Calculated properties

[r2SCAN on HSE06 geometries] hexagonal germanium dioxide, Y substituting for Ge neighboring Si substituting for Ge (YGe–SiGe), charge 0, spin 1/2, about C1 symmetry, nucleus: Ge with 4 O at 1.73 to 1.80 Å, 1.8 Å from the atom with the most spin (remark: a lower, rearranged state exists): nuclear quadrupole coupling constant CQ of ⁷³Ge = -15.7 MHz, integrated spin magnetization in the atom's Voronoi volume = -0.010 electrons